Computed values

Formula & Case & Method & Remark & Result \\
\hline
amorphous Ga-Zn oxide (Ga:Zn = 2:1) & Ga atom (neighbours O at 1.83, 1.87 and 1.91 Å; H at 1.65 Å; nearest metal Zn at 2.89 Å; 1.65 Å from the defect) at an O vacancy holding one H (charge -1; as H on metal; the missing O was bonded to 2 Ga and 1 Zn; nearest metals Ga at 1.4 Å, Zn at 1.8 Å, Ga at 2.2 Å, Ga at 3.1 Å and Ga at 3.2 Å) & LAK ΔSCF on r2SCAN geometries & not checked against measurements; a learned potential made the glass; metals trap two of the electrons; without the cell's charged background, about 0.2 eV higher per unit of positive charge & Ga 2p core-level binding energy shift relative to the Ga average in the defect-free film 0.50 eV \\
amorphous oxide with a metal composition of In:Ga:Zn = 2:3:1 & In atom (bonded to 5 O; to 6 O without the defect; 2.62 Å from the defect) at an O vacancy (charge 0; the missing O was bonded to 1 In and 2 Ga; nearest metals Ga at 1.7 Å, Ga at 1.8 Å, In at 2.6 Å, In at 3.2 Å and Zn at 3.5 Å) & r2SCAN & not checked against measurements; a learned potential made the glass; with the core hole its sign may differ & initial-state indium 1s core-electron binding energy minus its mean value in the film without defects 0.35 eV; initial-state In 1s core-level shift (CLS) from the same atom's binding energy in the pristine structure 0.21 eV \\
orthorhombic (Pca2_1) Hf0.5Zr0.5O2(111) ferroelectric capacitor with Ru(0001) electrodes at zero bias & 6 cation planes thick, ordered alloy, hcp Ru strained to fit the film, abrupt single-domain model, polarization counted from cubic fluorite, with Hf in place of all the outermost cations at its top interface, polarized toward the top interface & TASK on r2SCAN+rVV10 geometries & not checked against measurements & change in electron barrier height at the top interface relative to the stoichiometric interface -0.10 eV \\
an extra Ir atom in phosphosilicate glass with one P to eight Si & charge 0, mean over cells' lowest sites & HSE06 on r2SCAN geometries & not checked against measurements; the glass is a bond-switching model & solution energy relative to a free Ir atom -2.45 eV \\